Computed values

| crystal | space group | functional | result |
|---|---|---|---|
| KPbMoF6 | No. 163 | r2SCAN+U | net moment 0.33 μB per atom |
| Ca2Pt6Ge | No. 12 | HSE06 hybrid DFT | computed band gap 0.00 eV |
| K2Li(SCN)3 | Pna21 | r2SCAN meta-GGA | electron mass (along a) 2.6 m_e; electron mass (along c) 3.5 m_e; electron mass (along b) 9.9 m_e |
| Ag2AuF3 | No. 12 | r2SCAN meta-GGA | nearest neighbours (Ag–F) 2.11 Å; nearest neighbours (Au–F) 2.12 Å |
| calcium selenate | No. 181 | r2SCAN meta-GGA | hole mass (in the ab plane) 5.6 m_e; hole mass (along c) 4.5 m_e |
| V2MoB6 | P6/mmm | r2SCAN meta-GGA | energy of formation -0.60 eV per atom |
| Y4PdSn3 | No. 25 | r2SCAN meta-GGA | plasma frequency 2.67 eV; rms Fermi velocity 3.46 ×10⁵ m/s; resistivity times mean free path 26.1 ×10⁻¹⁶ Ω m²; lowest plasma frequency 1.72 eV; highest plasma frequency 3.31 eV; resistivity times mean free path along best axis 20.0 ×10⁻¹⁶ Ω m² |
| Hf3Zr5N8 | R-3m | r2SCAN meta-GGA | permittivity at 633 nm (ε1) -15; permittivity at 633 nm (ε2) 1.9 |